First-principles data

| compound | symmetry | measured | theory | result |
|---|---|---|---|---|
| Ni2Ge | P63/mmc | - | PBE | density of states within about 0.2 eV of the Fermi level 0.635 states/eV per atom |
| Na | Im-3m | shear modulus 2.53 GPa, Young's modulus 6.79 GPa (bcc), C11 7.3 GPa (cubic, single crystal, 298 K, adiabatic), C12 6.1 GPa (bcc, single crystal, 298 K) | BLYP | density of states within about 0.2 eV of the Fermi level 0.421 states/eV per atom; mean Fermi velocity 11.75 10⁵ m/s; shear modulus (Hill average) 3.81 GPa; Young's modulus (Hill average) 10.02 GPa; elastic constant C11 11.31 GPa; elastic constant C12 7.87 GPa |
| YP | Fm-3m | - | optB86b-vdW | density of states within about 0.2 eV of the Fermi level 0.109 states/eV per atom |
| MAB phase Mo2AlB2 | - | - | PBEsol | density of states within about 0.2 eV of the Fermi level 0.389 states/eV per atom; shear modulus (Hill average) 144.1 GPa; Young's modulus (Hill average) 362.7 GPa; Poisson's ratio (Hill average) 0.258; longitudinal speed of sound in a polycrystal 7.781 km/s; transverse speed of sound in a polycrystal 4.442 km/s |